Computed values

According to HSE06, a Ga vacancy defect neighboring Zn substituting for Ga in zinc-blende GaAs (net spin 1 μB at charge -1 and 0 μB at charge -2) (remark: the same atoms are lower as another defect; the spin is unsure; the pair isn't bound at some charges; such energies were too low in their lab check) has a vertical emission energy if radiative (electron capture at charge -1) of 0.63 eV and a vertical photoionization energy (hole release from charge -1) of 0.72 eV.
At the r2SCAN level, C on O's site in HfZrO4 (space group Pc) (on the O site with 2 Hf + 2 Zr neighbours at a mean 2.19 Å, net spin 0 μB at charge +2 and 1 μB at charge +1, in a metastable form at charge +2) (remark: one charge is never the lowest (negative U); the host also self-traps holes; such energies were too low in their lab check) shows a vertical emission energy if radiative (hole capture at charge +1) of 0.73 eV and a vertical photoionization energy (hole release from charge +2) of 3.25 eV.
At the DD-r²SCAN level, Au substituting for Zn in zinc-blende ZnSe (space group F-43m) (net spin 1 μB at charge 0 and 0 μB at charge -1) (remark: such values missed their lab check) shows a vertical emission energy if radiative (electron capture at charge 0) of 1.71 eV, a vertical photoionization energy (electron release from charge -1) of 2.15 eV, a vertical emission energy if radiative (hole capture at charge -1) of 0.66 eV and a vertical photoionization energy (hole release from charge 0) of 1.10 eV.
According to HSE06, N substituting for O in hexagonal La2O3 (net spin 1 μB at charge +4 and 2 μB at charge +3, in a metastable form at charge +4) (remark: may be a broken-symmetry spin state; one charge is never the lowest (negative U); such energies were too low in their lab check) has a vertical emission energy if radiative (electron capture at charge +4) of 3.99 eV.